Crystal, Symmetry, Case, Functional, Result, lab value
monoclinic Se2TeZn3, "Cc, no. 9", -, "AMSET without the carriers' screening of phonons (r²SCAN's bands fitted to HSE06's, with spin-orbit coupling)", "POP share of the total hole scattering rate at 600 K (pure crystal) 95 %; thermoelectric power factor (PF) anisotropy ratio, best/worst axis, with hole doping optimized for the best axis (AMSET, T = 600 K) 1.4; maximum p-type power factor along the best axis at 600 K from AMSET 12.2 μW/(cm K²); AMSET electrical conductivity at 600 K for a hole concentration of 10¹⁹ cm⁻³ 26 S/cm; μh (p = 10¹⁹ cm⁻³, 600 K, AMSET) 16 cm2/V·s", -
rhombohedral AlS, "R3m, no. 160", -, r²SCAN+rVV10, calculated energy gap 1.8 eV, -
B11 AgTi, -, -, r²SCAN, bulk modulus B 115 GPa, -
tetragonal ordered PbZr0.25Ti0.75O3, "I4mm, no. 107", -, "a calculation of effective masses (r²SCAN on HSE06's structure, without spin-orbit coupling)", interband spacing to the next-higher band at the electron band edge 0.42 eV; smallest energy separation to the next band among states near the valence band maximum 0.00 eV; hole effective mass in the lightest direction 0.50 mₑ; effective hole mass mh* along the direction of largest mass 1.16 mₑ; magnitude of the exchange splitting of the valence band edge 0.00 eV; energy separation to the next band at the valence band maximum 0.00 eV, -
HgCdTe2, R3m, -, HSE06, calculated energy gap 0.5 eV, -
orthorhombic AlNaZn, "Pnma, no. 62", -, GGA-PBEsol, V/N 20 Å^3/atom, -
cubic Hf3N4Sc, "Pm-3m, no. 221", -, "the bands' velocities (r²SCAN, with PBEsol's spin-orbit correction)", "Drude plasma energy at the r2SCAN level, with any correction for the spin-orbit interaction 8.01 eV", -
14H-CSi, -, -, r²SCAN, net magnetization 0.0 μ_B/atom, -
SnS, Cmc21, -, r²SCAN+rVV10, calculated energy gap 1.1 eV, "SnS (Pnma): band gap 1.06 eV (single crystal, 300 K, indirect, XPS and IPES)"
orthorhombic AlSc3Zn2, "Cmmm, no. 65", (110) slab, r²SCAN+rVV10, E_surf 1.7 J/m2, -
Zn3Al24O40, Cm, -, r²SCAN, V/N 9 Å^3/atom, -
orthorhombic GaGeTi, "Cmcm, no. 63", -, isotropic Eliashberg theory in r²SCAN, "isotropic Eliashberg Tc (r2SCAN, SOC-corrected where applicable) 0.4 K", -
ilmenite-type LiNbO3, "R-3, no. 148", -, r²SCANh, calculated minimum direct energy gap 5.33 eV; calculated SOC-corrected band gap 5.33 eV; volumetric mass density 4.44 g/cm^3; energy above the convex hull of competing phases 33 meV/atom, "LiNbO3 (R3c): smallest direct gap 4.0 eV (single crystal, 298 K, direct transition), density 4700 kg/m³ (single crystal, trigonal 3m); LiNbO3 (trigonal, R3c): band gap 4.0 eV"
orthorhombic CaGa3O7Sm, "Cmm2, no. 35", -, r²SCAN, ΔEf -2.7 eV/atom, -
tetragonal ordered MgTe0.75Se0.25, "P-4m2, no. 115", -, "AMSET without the carriers' screening of phonons (r²SCAN's bands fitted to HSE06's, with spin-orbit coupling)", hole mobility at 600 K (AMSET) 6 cm2/V·s; AMSET-calculated p-type power factor maximized over carrier concentration at 600 K 6.6 μW/(cm K²); AMSET thermopower at 600 K for 10¹⁹ cm⁻³ hole doping 435 uV/K; peak p-type ZT at 600 K with an assumed lattice thermal conductivity 0.29; hole drift mobility along the second-best axis at T = 600 K from AMSET 7 cm2/V·s; hole POP scattering rate at 600 K (undoped crystal) 222.3 per ps, -
trigonal GeMn2O6, "P-31m, no. 162", -, r²SCAN, calculated energy gap 1.7 eV, -